{"formula": "Li₂NbBiO₆", "sg": "R3̄", "xc": "r2SCAN+rVV10", "lowest zone-center optical phonon frequency (negative if imaginary) [cm^-1]": 119.3}
{"formula": "NiAs-type molybdenum mononitride", "xc": "MACE-MPA-0 (machine-learned potential)", "lowest zone-center optical phonon frequency (negative if imaginary) [cm^-1]": 128.3}
{"formula": "Zn₄SnSiO₈", "sg": "P2/m", "xc": "MACE-MPA-0 (machine-learned potential)", "lowest zone-center optical phonon frequency (negative if imaginary) [cm^-1]": -33.87}
{"formula": "Au₂Pb", "sg": "Fd3̄m", "case": "+2% biaxial (001) strain at constant perpendicular cell length", "xc": "EAM (force field)", "lowest zone-center optical phonon frequency (negative if imaginary) [cm^-1]": 40.11}